[r2SCAN+rVV10] a-SiO2 surface with OH coverage of 4.1 nm⁻², etch step (*O)3SiF + HF(g) + iPrOH(g) → (*O)2SiF2 + *OH + CH3(CH(CH3)(OH))(g) (HF breaking the Si-O back bond, with iPrOH as the proton's relay), at the silicon atom that originally has one 1.58 Å Si-F bond and 1.60, 1.61 and 1.63 Å Si-O bonds, losing the 1.61 Å bond, 1.45 nm² per cell (remark: this method missed its lab check on barriers; one patch of a glass that a learned potential made; one site of one small amorphous model; the reference surface relaxed to a lower form; the surface is metastable, as it has a lower form): forward barrier from the adsorbed state = 0.81 eV, ΔETS vs. isolated reactants = -0.58 eV, E(TS) − E(adsorbed products) = 1.49 eV